First-principles data

monoclinic MgTi2TaN5 (Cm) / PBEsol / formation energy from the elements: -1.34 eV/atom
monoclinic SnGeSe2 (P21/m) / r2SCAN / formation energy from the elements: -0.32 eV/atom
cubic RhBeB (F-43m) / r2SCAN / formation energy from the elements: 0.17 eV/atom
tetragonal NaV2F6 (P4/nbm) / r2SCAN / formation energy from the elements: -3.17 eV/atom
triclinic Li3Lu2Cl9 (P1) / r2SCAN+rVV10 / formation energy from the elements: -2.40 eV/atom
tetragonal Fe4Pt9Au3 (P4/mmm) / r2SCAN / formation energy from the elements: -0.22 eV/atom
trigonal Eu2PH2 (P-3m1) / r2SCAN / formation energy from the elements: -0.92 eV/atom
hexagonal BaReO3 (P63/mmc) / r2SCAN / formation energy from the elements: -2.32 eV/atom
rhombohedral Ta5W5Ge2C8 (R3m) / r2SCAN / formation energy from the elements: -0.27 eV/atom
rhombohedral nickel trifluoride (R-3c) / r2SCAN / formation energy from the elements: -1.94 eV/atom
tetragonal Mn2CoCuSb2 (P4/nmm) / r2SCAN / formation energy from the elements: -0.13 eV/atom
CaIn4 (I4/mmm) / r2SCAN / formation energy from the elements: -0.29 eV/atom
tetragonal Ra2Mn2O5 (I4/mmm) / r2SCAN / formation energy from the elements: -2.38 eV/atom
monoclinic (SClF2)(AsF6) (P21) / r2SCAN+D4 / formation energy from the elements: -1.91 eV/atom
orthorhombic Zn3Te2I2 (Fmm2) / r2SCAN+rVV10 / formation energy from the elements: -0.51 eV/atom
hexagonal YHf2TaN4 (P63/mmc) / r2SCAN / formation energy from the elements: -1.71 eV/atom
monoclinic Ca2MnRuO6 (P21/c) / r2SCAN+U / formation energy from the elements: -2.37 eV/atom
monoclinic Ta4Pt5Si3 (Pm) / PBE / formation energy from the elements: -0.65 eV/atom
monoclinic RbCd3PdO5 (P2/m) / r2SCAN / formation energy from the elements: -1.05 eV/atom
CaGe2F6 (C2/c) / PBE / formation energy from the elements: -2.73 eV/atom
cubic KCrVF6 (F-43m) / PBE / formation energy from the elements: -2.66 eV/atom
Ca2AlF7 (Cc) / PBE / formation energy from the elements: -3.72 eV/atom
tetragonal lithium cyanamide (P42/mnm) / r2SCAN / formation energy from the elements: -0.73 eV/atom
cubic Hg3Te2I2 (I213) / HSE06+D3 / formation energy from the elements: -0.29 eV/atom